* BaMgAsBr (P4/nmm): DFT (PBEsol) ΔE$_{f}$ -1.38 eV/atom
* HfRhPdCu (Pmmm): rev-vdW-DF2 density of states N(E) averaged over approximately E$_{F}$ ± 0.2 eV 0.202 states/eV per atom, average Fermi velocity 3.656 10⁵ m/s
* CdZnHg2STe3 (Amm2): Stillinger-Weber (force field) (remark: without LO-TO splitting) highest phonon wavenumber at q = 0 (without LO–TO splitting) 343 1/cm
* CdHg$_{2}$ZnS$_{3}$Se (Pm): MACE-MPA-0 (machine-learned potential) bulk modulus K 49 GPa
* Zr$_{5}$W (C2/m): DFT (PBEsol) bulk modulus K 105 GPa
* Rh$_{2}$Cd$_{3}$AuZn$_{6}$ (I4mm): hybrid DFT (HSE06) cell volume per atom 16.2 Å3/atom
* HfSn$_{2}$S$_{6}$ (R-3): mTASK harmonic average of the effective mass of holes over crystal directions 0.899 mₑ
* BaCu2GeSe4 (I222): r2SCAN+rVV10 (remark: doubtful: the gap is so narrow that the bands may be inverted) m$_{e}$* 0.35 mₑ
* AgGa$_{4}$AlSe$_{8}$ (P-42m): DFT (PBEsol) bulk modulus K 39 GPa
* Pt$_{2}$AgSn (Fm-3m): rev-vdW-DF2 density of states N(E) averaged over approximately E$_{F}$ ± 0.2 eV 0.437 states/eV per atom, average Fermi velocity 8.590 10⁵ m/s
* Sc$_{4}$AsSb$_{2}$Bi (P2/m), -3.6% isotropic strain within the (001) plane: PET-OMAD-S (machine-learned potential) minimum optical phonon frequency ω$_{min}$ at the Γ point (imaginary modes negative) 67.35 1/cm
* Au$_{2}$CuAg$_{2}$Sn (R3m): PET-MAD-S 1.6 (machine-learned potential) minimum optical phonon frequency ω$_{min}$ at the Γ point (imaginary modes negative) 18.39 1/cm
* Sn$_{2}$PbSi (I-42d), +1% [110] uniaxial strain: MACE-MPA-0 (machine-learned potential) strain energy per atom 0.219 meV/atom, uniaxial stress (tension positive) 0.213 GPa
* Cd$_{4}$BiTeSBr (I-4m2): MACE-MPA-0 (machine-learned potential) minimum optical phonon frequency ω$_{min}$ at the Γ point (imaginary modes negative) -66.93 1/cm
* Sc$_{2}$TiNbGe$_{2}$ (P-4m2): DFT (r2SCAN) cell volume per atom 18.7 Å3/atom
* δ′-dititanium nitride (I4$_{1}$/amd), +2% isotropic strain within the (001) plane: PBEsol+DMFT largest paramagnetic-state d-shell local moment at long times 0.110 Bohr magnetons, highest instantaneous on-site magnetic moment of the d electrons 1.559 Bohr magnetons, mass enhancement m*/m 1.206